Calculated properties

Bi₅Ti₂O₁₂ in No. 12 was studied in HSE06 hybrid DFT, where its largest sphere-integrated O moment magnitude equals 0.16 Bohr magnetons and its largest sphere-integrated Bi moment magnitude equals 0.10 Bohr magnetons.